{"formula": "ferroelectric LiTaO3", "sg": "R3c", "case": "As on O's site", "xc": "G0W0 from r²SCAN + r²SCAN relaxation energies", "remark": "the host's gap is unsure; not converged with the cell's size; not checked against measurements", "(1+/1-) CTL above the VBM [eV]": 4.16}
{"formula": "α-cristobalite SiO2(101) terminated by 4.9 non-geminal single silanol groups per nm²", "case": "reaction O-AlMe2* + N2H4 → O-AlMe(NHNH2)* + CH4 (co-reactant's ligand exchange; following O-H* + AlMe3 → O-AlMe2* + CH4; the grafted Al is bonded to one O and one OH of the surface), lateral cell area of 1.63 nm²", "xc": "r²SCAN+rVV10", "zero-point energy correction to the activation energy from the adsorbed state [eV]": -0.11, "ZPE correction to the transition state energy, referenced to the separated reactants [eV]": -0.06, "zero-point energy correction to the adsorption energy before reaction [eV]": 0.04}
{"formula": "amorphous Si3N4 surface with 4.3 NH2 nm⁻² and 4.3 NH nm⁻²", "case": "hexanethiol adsorbed, slab cell with a surface area of 1.16 nm²", "xc": "transition-state theory on optB88-vdW//r²SCAN+rVV10", "remark": "not checked against measurements; one patch of a glass that a learned potential made; the slab has a lower form", "Arrhenius activation energy Ea,des for desorption of the intact molecule, T = 250 °C [eV]": 0.93, "log10 k_des (k_des in s⁻¹) for desorption of the intact molecule at 150 °C": 6.8, "log10 k_des (k_des in s⁻¹) for desorption of the intact molecule at 250 °C": 8.9, "log10 k_des (k_des in s⁻¹) for desorption of the intact molecule at 350 °C": 10.3, "log10 k_des (k_des in s⁻¹) for desorption of the intact molecule at 450 °C": 11.3}
{"formula": "InGaZnO4 in a low-density amorphous state at 5.53 g/cm³", "case": "Zn atom (bonded to 4 O at 1.91 to 2.05 Å), non-defective cell, melt-quench realization 7", "xc": "HSE06 on r²SCAN geometries", "remark": "such values missed their lab check; a learned potential made the glass", "⁶⁷Zn quadrupole coupling constant (C_Q) [MHz]": 22.1}
{"formula": "Gd-doped, O-deficient tetragonal HfO2 (P42/nmc) with Gd on 6.25% of cation sites and compensating vacancies on 1.56% of O sites", "case": "-2% biaxial strain relative to the polar phase's (001) plane, lowest-energy orientation for this phase, one Hf30Gd2O63 SQS cell", "xc": "r²SCAN+rVV10", "remark": "not checked against measurements; 4f levels left out", "computed VBM–CBM gap (counting any defect levels) [eV]": 4.80}
{"formula": "gaseous CrO2Me2", "case": "name: dimethyldioxochromium", "xc": "binary-encounter-Bethe (BEB) theory on Hartree-Fock orbitals with an ωB97M-V threshold", "remark": "not checked against measurements; its ionization threshold is unsure; Hartree-Fock's electronic state may differ from DFT's", "⟨σ_ion v⟩ for Maxwellian electrons at kT_e = 2 eV [m³/s]": 1.2e-16, "⟨σ_ion v⟩ for Maxwellian electrons at kT_e = 3 eV [m³/s]": 1.3e-15, "⟨σ_ion v⟩ for Maxwellian electrons at kT_e = 5 eV [m³/s]": 1e-14, "⟨σ_ion v⟩ for Maxwellian electrons at kT_e = 10 eV [m³/s]": 6.3e-14}
{"formula": "Ni-terminated Ni2Si(100) surface (δ phase, cell edges b < a < c) dosed with NiCl2 and then Si2H6 during thermal ALD of Ni2Si", "case": "doses: 10 Pa for 2 s then 100 Pa for 10 s, with 5 s purges", "xc": "a mean-field microkinetic model on optB88-vdW//rev-vdW-DF2 (worse than guessing on published processes)", "remark": "this model missed its lab check; growth from the precursor alone may be false; some by-products' volatility is assumed; saturation is unsure, as dense layers rebuild the surface; unlimited, CVD-like growth from an endless supply of gas, off the film's composition; the amount may depend on the film's assumed reach", "net Ni loading per cycle at T = 400 °C [atoms/nm²]": 47, "net Si loading per cycle at T = 400 °C [atoms/nm²]": 94}
{"formula": "(Mg, Ta)-codoped w-AlN with Mg on 4.17% and Ta on 2.08% of cation sites", "case": "unstressed, disorder represented by a single Al45Mg2TaN48 quasirandom cell", "xc": "DFT (LDA)", "remark": "not checked against measurements", "lattice parameter a [Å]": 3.108, "cell parameter c [Å]": 4.954}